Computed values

Within r²SCAN+rVV10//rev-vdW-DF2, SiH2I2* dissociation into SiHI2* and H* on Si-terminated TaSi2(10-12) with 9.2 preadsorbed Cl atoms per nm² (lateral cell area: 1.53 nm²) (remark: the same calculation in rev-vdW-DF2 missed its lab check on clean surfaces' barriers; the layer has a lower arrangement that the search missed; the surface itself rearranges; counts from the reactant's rearranged layer; the top may be too high, as its layer is in a higher form than the reactant's; may include a further rebuilding of the surface; the layer is metastable) is found to have an apparent activation barrier, referenced to the gas-phase reactant of 1.95 eV.
Si(OEt)4 adsorbed on bare θ-TaN(0001), ending in Ta (undissociated, 1.12 molecules/nm²) was studied in r²SCAN+rVV10 (remark: the surface is metastable, as it has a lower form; at best metastable, as a reacted form is lower in r2SCAN+rVV10), where its deformation energy of the surface equals 0.34 eV, its energy cost of distorting the adsorbate from its free geometry to its adsorbed geometry equals 4.22 eV, its interaction energy between the distorted adsorbate and distorted surface equals -7.41 eV and its E_ads,nl (nonlocal dispersion part of the adsorption energy) equals -1.21 eV.
An S atom (in C2H6OSSb; bonded to H and Sb) of the adsorbed product of the step O-Sb(OEt)2* + H2S → O-Sb(OEt)(SH)* + EtOH (earlier: Sb(OEt)3 binds at O-H and loses OEt as EtOH) on α-cristobalite SiO2(101) with 4.9 single silanols per nm² (coverage 0.61 per nm²) was studied in HSE06 ΔSCF on r²SCAN+rVV10 geometries (remark: its lab check passed, but had no case like this; the product may have lower forms; less sure, as electrons probably drifted into a level that the hole pulls down), where its S 2p3/2 core-level binding energy (CLBE, from the surface's pre-adsorption vacuum level, aligned to one measured peak) equals 168.31 eV.
Within r2SCAN, an ordered alloy with Si substituting for 1 of 8 As atoms in GaAs (gallium monoarsenide) (F-43m) (Ga8As7Si (F-43m), uncharged cell, pure shear stress on (111) along [11-2], other stresses zero) is found to have a bond distance r_Ga–As (bond with the largest elongation, shear strain 17.5%) of 2.503 angstrom, a bond distance r_Ga–As (bond with the largest elongation, shear strain 21%) of 2.512 angstrom, a bond distance r_Ga–As (bond with the largest elongation, shear strain 24.5%) of 2.523 angstrom, a bond distance r_Ga–As (bond with the largest elongation, shear strain 28%) of 2.536 angstrom, a bond distance r_Ga–As (bond with the largest elongation, shear strain 31.5%) of 2.551 angstrom and a bond distance r_Ga–As (bond with the largest elongation, shear strain 35%) of 2.571 angstrom.
a parallel bilayer of GaS midway between AbbA BccB and AbbA CaaC stacking (under a vertical pressure of 8 GPa, sites lettered from the bottom, anions in capitals) was studied in LDA (remark: not checked against measurements), where its enthalpy (energy) relative to the AbbA BccB stacking equals 76.33 meV per unit cell and its van der Waals gap (distance between facing atomic planes) equals 2.546 angstrom.
Within r2SCAN, TiO2 (titanium(IV) oxide) (P4_2/mnm) (rutile-type, pulled along [100] with all other stress components at zero) (remark: past the first instability in r2SCAN) is found to have a [010] lateral strain at a longitudinal tensile strain of 17.5% of -7.6 %, a [010] lateral strain at a longitudinal tensile strain of 20% of -8.3 %, a [010] lateral strain at a longitudinal tensile strain of 22.5% of -8.8 %, a [010] lateral strain at a longitudinal tensile strain of 25% of -9.3 %, a [010] lateral strain at a longitudinal tensile strain of 27.5% of -9.7 % and a [010] lateral strain at a longitudinal tensile strain of 30% of -10.0 %.
Ga-site Fe next to O-site F in β-gallium sesquioxide (charge 0, spin 2, on the O site with 3 Ga at a mean 1.91 Å and the Ga site with 6 O at a mean 2.00 Å, about C1 symmetry, nucleus: O with 3 Ga at 1.86 to 2.01 Å and 1 Fe at 2.19 Å, 2.19 Å from the atom with the most spin, mean of 2 alike) was studied in HSE06, where its oxygen-17 hyperfine interaction tensor eigenvalue closest to zero equals -7.30 MHz, its oxygen-17 hyperfine interaction tensor eigenvalue with the middle absolute value equals -7.69 MHz, its principal component of A(¹⁷O) with the largest absolute value equals -12.7 MHz and its core correction A1c to the ¹⁷O Fermi-contact hyperfine coupling equals 1.00 MHz.
The reaction H2S(g) → S(surface) + H2(g) on S/TiN(100) with 16.8 S atoms nm⁻² adsorbed on the originally clean surface (A = 0.71 nm² per surface cell) was studied in RPBE//r²SCAN+rVV10 (remark: not checked against measurements; a rebuilt layer, which a real surface needn't reach; the slab may be too thin), where its mean differential reaction energy over the range from zero to this coverage equals 0.38 eV.
The reaction O-H* + O-Ti(OiPr)3* → (O)2Ti(OiPr)2* + iPrOH (later ligand exchange; following O-H* + Ti(OiPr)4 → O-Ti(OiPr)3* + iPrOH; the grafted Ti is bonded to two O and one OH of the surface) on hydroxylated monoclinic HfO2 (001) with a bridging OH density of 7.6 nm⁻² (lateral cell size 1.06 nm²) was studied in RPBE//r²SCAN+rVV10 (remark: r2SCAN+rVV10 missed its lab check on barriers), where its Ea equals 0.93 eV and its back-reaction barrier, largest climb from a minimum to a saddle point equals 0.48 eV.
Within rev-vdW-DF2, the reaction 19 TaN(s) + Ta(N(CH3)2)5(g) → 4 Ta5N6(s) + 5/2 C(s) + 15/2 CH4(g) (remark: this method missed its lab check, putting depositions too far uphill) is found to have an electronic energy change of the reaction, ΔE of -7.88 eV, a Gibbs reaction energy at 200 °C, all gases at 1 bar each of -13.00 eV, a Gibbs reaction energy at 300 °C, all gases at 1 bar each of -13.90 eV and a Gibbs reaction energy at 400 °C, all gases at 1 bar each of -14.78 eV.
Within LAK ΔSCF on r²SCAN geometries, an In atom (neighbours O at 2.07, 2.08, 2.09, 2.11 and 2.20 Å; nearest metal In at 2.98 Å; 2.6 Å from the defect) at interstitial H (charge +1; as a hydroxyl; nearest metals In at 2.5 Å, In at 2.6 Å, Ga at 2.9 Å, In at 3.2 Å and In at 3.5 Å) in low-density amorphous InGaZnO4 (5.53 g/cm³) (remark: not checked against measurements; a learned potential made the glass; without the cell's charged background, about 0.2 eV higher per unit of positive charge) is found to have a ΔBE(In 3d) relative to the In mean in the defect-free film of 0.48 eV.
Within r²SCAN+rVV10, a shorted capacitor of wurtzite Al0.67Sc0.33N (0001) on Pt(111) and under Ti(0001) (8 cation planes thick, ordered alloy with zigzag chains of the rarer cation, fcc Pt and hcp Ti strained to fit the film, single domain, polarized away from the top interface, planes counted from the interface that the polarization points away from) (remark: not checked against measurements; an electrode reconstructed; an interface reacted) is found to have an avg. cation Bader charge, cation plane no. 7 of 2.23 e and an avg. cation Bader charge, cation plane no. 8 of 2.18 e.
A Ga atom (bonded to 4 O at 1.88 to 1.94 Å) in amorphous gallium zinc oxide with an atomic Ga:Zn ratio of 2:1 (quenched sample no. 3, free of defects) was studied in LAK on r²SCAN geometries (remark: such values missed their lab check; a learned potential made the glass), where its ⁷¹Ga NMR quadrupolar coupling parameter C_Q equals 21.3 MHz.
Within r²SCAN+rVV10, a surface Ge atom (bonded to H and 2 Ge, and to C of the adsorbate; 1.5 Å below the adsorbate-free surface's top heavy atom) beside reacted C2H4 (inserted into a surface Ge-Ge bond) on OH/H-terminated Ge(100)-(2×1) (one of each per dimer, all OH on the same side of the dimer row) (coverage = 0.78/nm2) (remark: other products may be lower) is found to have a bond distance R(Ge–H) of 1.54 angstrom, a minimum bond distance r_min(Ge–Ge) of 2.43 angstrom, a length of the longest germanium–germanium bond of 2.45 angstrom and a d(Ge–C_ads) of 1.99 angstrom.
Within rev-vdW-DF2, the surface reaction SiH3Cl* → SiH3* + Cl* on the (110) face of CsCl-type RuSi with mixed Ru–Si termination and 3.1 preadsorbed PF3 per nm² (lateral cell area: 0.97 nm²) (remark: not checked against measurements; it may split as it lands) is found to have an energy of reaction with all species adsorbed separately of 0.17 eV.
a 2-atom W cluster on Si(100)-(2×1), with one Cl on each dimer atom (lowest form found, including any reaction with the surface) was studied in r²SCAN+rVV10 (remark: this method missed its lab check; an atom lies within the surface; includes the cost of raising sunken adatoms to the surface; it reacts with the surface, and a lower structure may well be missing), where its energy gain per atom on clustering of isolated adatoms (positive if clustering is favourable) equals 0.78 eV.
Within harmonic transition-state theory on optB88-vdW//rev-vdW-DF2, the reaction Ni(CH2CHCH2)(Cp)* → Ni(Cp)* + CH2CHCH2* on Ni/Si-terminated NiSi(111) precovered with 3.5 CH3 per nm² (1.16 nm² cell) (remark: the same calculation in rev-vdW-DF2 missed its lab check on clean surfaces' barriers; the layer rearranges into a higher form than its reference, and a lower one may exist; DFT didn't follow the whole path; may be too fast, as any rise to the separated fragments isn't counted) is found to have a log10 k_fwd (s⁻¹) at 200 °C of 8.9, a log10 k_fwd (s⁻¹) at 300 °C of 9.7, a log10 k_fwd (s⁻¹) at 400 °C of 10.2 and a log10 of the probability of reaction per impinging gas molecule at 300 °C, provided the layer does not block it of 0.0.
An H atom (neighbours Ga at 1.51 Å (which has 3 O); nearest O at 2.34 and 2.48 Å) at an O vacancy holding one H (charge -1; as H on metal; the missing O was bonded to 2 In and 2 Ga; nearest metals In at 1.6 Å, In at 2.1 Å, Ga at 2.2 Å, Ga at 2.3 Å and Zn at 3.4 Å) in amorphous In-Ga-Zn-O (In:Ga:Zn = 2:3:1) was studied in r2SCAN (remark: such values missed their lab check, which had only other elements; a learned potential made the glass; metals trap two of the electrons, and in HSE06 such forms are almost never as stable as charge +1), where its ²H quadrupole coupling C_Q (eQV_zz/h) equals 0.088 MHz and its quadrupolar asymmetry parameter ηQ equals 0.03.
Within transition-state theory on r²SCAN+rVV10, the reaction Si-O + HBr → Si-Br + H-O of one molecule with one Si-O bond in Hf2Si2O5N2 glass (for one representative 1.67 Å Si–O bond, attacked Si coordinated by 2 O and 2 N, leaving O by 2 Si, Si–O–Si angle 129°) (remark: not checked against measurements; a learned potential made the glass; other bonds change too; may be several orders of magnitude too high; the search is unsure in glasses with a metal; the highest of 2 saddles; includes the molecule's move from another atom, where it may react more easily; no tunnelling or back reaction) is found to have a lg k at 25 °C (rate constant k in s⁻¹, reactant molecule already beside the bond) of 11.2.
Within TASK on r²SCAN geometries, bulk InSb (F-43m) in which 6.25% of the indium sites are occupied by germanium (impurity density 9.0×10²⁰ cm⁻³) (neutral dopant repeated periodically, cell clamped at the dopant-free r2SCAN+rVV10 lattice, SO coupling ignored) (remark: not checked against measurements) is found to have an electron–dopant coupling strength (RMS matrix element × cell volume, Δk = 0.96 Å⁻¹, 0.72 eV from the CB edge) of 150 eV Å³.
Within binary-encounter-Bethe (BEB) theory on G0W0 levels//ωB97X-D3(BJ), gaseous GeMe3(iPr) (name: isopropyltrimethylgermane) (remark: not checked against measurements) is found to have an electron energy at the ionization cross section maximum of 69 eV.
Within r²SCAN with semicore states, an O atom (bonded to 3 In and 1 Zn at 2.09 to 2.20 Å) in amorphous In-Ga-Zn-O (In:Ga:Zn = 5:1:6) (quenched sample no. 7, free of defects) (remark: such values missed their lab check; a learned potential made the glass) is found to have a ¹⁷O QCC (C_Q) of -3.07 MHz.
an added oxygen atom in amorphous Ta50N32O18 (most favorable site in a single supercell, 2.05, 2.12, 2.14 and 2.21 Å from nearby Ta atoms, zero-point energy not included) was studied in PBEsol on rescaled r²SCAN geometries (remark: not checked against measurements; a most stable site has a host atom moved to another place, and a lower one may have been missed; a learned potential made the glass), where its solution energy E_sol at the lowest-energy site (per atom, referenced to triplet O2 gas) equals -4.02 eV.
N on O's site next to interstitial Cu in alpha-Al2O3 (R-3c) (charge 0, atom: Cu with 1 N at 1.92 Å, 5 O at 2.04 to 2.18 Å and 2 Al at 2.16 to 2.20 Å, part of the defect) was studied in PBEsol ΔSCF on r²SCAN geometries (remark: such values missed their lab check, which had only other elements), where its Cu 2p core-level binding energy shift relative to substitutional Cu on the Al site in charge state -2 equals 2.13 eV.